DFT results

Compound & Space group & System & Functional & Result & measured \\
\hline
ordered Hf$_{0.5}$Zr$_{0.5}$Zn$_2$ & F$\bar{4}$3m & Ti incorporated on the Hf sublattice ($\mathrm{Ti_{Hf}}$), 1 in every 4 substituted & DFT-r2SCAN & length of lattice vector a 7.297 Å; mean distance between the dopant and its 16 nearest neighbours 3.045 Å; change in average atomic volume -0.637 % & - \\
MoP & P$\bar{6}$m2 & F incorporated on the P sublattice ($\mathrm{F_{P}}$), doped with 12.5% fluorine & DFT-r2SCAN & length of lattice vector a 3.188 Å; length of lattice vector c 3.254 Å; mean distance between the dopant and its 6 nearest neighbours 2.541 Å; change in average atomic volume -0.678 % & - \\
La4SnAsS2 & P2/m & P substituting for As, 1 in 4 & DFT-r2SCAN & length of lattice vector a 7.489 Å; unit-cell edge length b 4.371 Å; length of lattice vector c 7.577 Å; mean distance between the dopant and its 6 nearest neighbours 3.040 Å; change in average atomic volume -0.406 % & - \\
β-InSe & P63/mmc & Be substituting for Se, 1 in 16 & r2SCAN+D3(BJ) & length of lattice vector a 4.023 Å; length of lattice vector c 16.90 Å; mean distance between the dopant and its 3 nearest neighbours 2.473 Å; change in average atomic volume -0.696 % & - \\
Y$_3$Au$_2$Al$_3$ & P31m & - & DFT-r2SCAN & length of lattice vector a 7.253 Å; length of lattice vector c 3.937 Å & - \\
Hf$_3$Fe$_2$In$_3$ & P31m & - & DFT-r2SCAN & length of lattice vector a 7.252 Å; length of lattice vector c 3.231 Å & - \\
Hf$_4$Nb$_2$TiC$_7$ & Imm2 & - & DFT-r2SCAN & length of lattice vector a 3.220 Å; unit-cell edge length b 4.554 Å; length of lattice vector c 22.53 Å & - \\
RuNi4Al5 & C2/m & - & DFT-r2SCAN & length of lattice vector a 12.33 Å; unit-cell edge length b 4.071 Å; length of lattice vector c 5.016 Å; density 6.464 g/cm^3; mean NN distance 2.468 Å; conventional-cell β 106.1 degrees & - \\
Sc$_2$Ru$_4$GaAl & P4/mmm & Sn incorporated on the Ga sublattice ($\mathrm{Sn_{Ga}}$), 1 in every 4 substituted & DFT-r2SCAN & length of lattice vector a 4.390 Å; length of lattice vector c 6.212 Å; mean distance between the dopant and its 8 nearest neighbours 2.737 Å; change in average atomic volume 1.347 % & - \\
RhSb$_3$S$_8$ & R$\bar{3}$m & - & r2SCAN+D3(BJ) & length of lattice vector a 7.233 Å; length of lattice vector c 17.27 Å; density 4.615 g/cm^3; mean NN distance 2.477 Å; average interlayer spacing 5.755 Å & - \\
4H-SnS$_2$ & P6$_3$mc & - & r2SCAN+rVV10 & length of lattice vector a 3.663 Å; length of lattice vector c 11.94 Å & a = 3.65, c = 11.8 Å (berndtite-4H) \\
BaSrAg$_2$P$_2$ & P$\bar{3}$m1 & Ge incorporated on the P sublattice ($\mathrm{Ge_{P}}$), 1 in every 8 substituted & DFT-r2SCAN & length of lattice vector a 4.450 Å; length of lattice vector c 8.757 Å; mean distance between the dopant and its 3 nearest neighbours 2.598 Å; change in average atomic volume 1.320 % & - \\